Calculated properties

a-InGaZnO4 (cooling rate 270 K/ps), In atom (bonded to 5 O; 3.88 Å from the defect) at an O vacancy (charge +2; the missing O was bonded to 3 In; nearest metals In at 2.3 Å, In at 2.5 Å, In at 2.7 Å, In at 3.2 Å and Ga at 3.5 Å) / HSE06 on r²SCAN geometries (remark: such values missed their lab check, which had only other elements; a learned potential made the glass; the sign means little, as η is near 1) / ¹¹⁵In nuclear quadrupole coupling constant (C_Q) -134 MHz
amorphous 10:1:1 indium-gallium-zinc oxide, In atom (bonded to 5 O at 2.12 to 2.19 Å), no defects, quench #3 / LAK on r²SCAN geometries (remark: such values missed their lab check, which had only other elements; a learned potential made the glass) / ¹¹⁵In nuclear quadrupole coupling constant (C_Q) 163 MHz
amorphous 4:1:1 indium-gallium-zinc oxide, In atom (neighbours O at 2.08, 2.11, 2.17, 2.21 and 2.25 Å; nearest metal Zn at 3.15 Å; 2.44 Å from the defect) at an O vacancy (charge +2; the missing O was bonded to 3 In and 1 Zn; nearest metals Zn at 2.1 Å, In at 2.4 Å, In at 2.7 Å, In at 2.8 Å and Ga at 3.2 Å) / HSE06 on r²SCAN geometries (remark: such values missed their lab check, which had only other elements; a learned potential made the glass; includes a lasting rearrangement of the glass) / ¹¹⁵In nuclear quadrupole coupling constant (C_Q) 326 MHz / EFG asymmetry parameter η 0.34
In2O3 in the amorphous phase, In atom (bonded to 6 O at 2.09 to 2.52 Å), no defects, quench #2 / LAK on r²SCAN geometries (remark: such values missed their lab check, which had only other elements; a learned potential made the glass) / ¹¹⁵In nuclear quadrupole coupling constant (C_Q) 319 MHz